DFT results

[HSE06] CHf2N3Nb2 [P2/m], (110) facet, 5.3 Å thick (remark: doubtful: it includes the strain energy of another functional's geometry): surface formation energy = 2.01 J/m^2
[SCAN] AsBiP2Sb2Sc6 [C2/m] (remark: doubtful: it includes the strain energy of another functional's geometry): E_mix (ref. Sc6As3Sb2Bi and Sc6P3Sb2Bi, both C2/m) = 3.546 meV/atom
[rVV10] SnTe [Pnma], selenium-for-tellurium substitution, x_Se = 25%: DOS near EF (about ±0.4 eV) = 0.060 states/eV per atom
[r²SCAN+rVV10] La4Ni3O8 [Fmmm], aluminum-for-nickel substitution (site 1 of 2), on 1 of 6 sublattice sites (remark: doubtful: the cells may be in different spin or electronic states, so their differences needn't come from the stated change): substitution energy = -3.47 eV
[PBEsol] Mg3Pd2PtY3 [P31m], zinc-for-magnesium substitution, on 1 of 9 sublattice sites: substitution energy = -0.11 eV
[sX-LDA] NaLiTe [P4/nmm], (100) surface, 6.7 Å film (remark: doubtful: it includes the strain energy of another functional's geometry): surface formation energy = 0.47 J/m^2
[r2SCAN] Cu3NbSeTe3 [R3m], bromine-for-selenium substitution, on 1 of 4 sublattice sites: substitution energy = 1.26 eV
[HSE03] Ni2TeY2 [P-6m2], (11-20) facet, 8.0 Å thick: computed Eg = 0.00 eV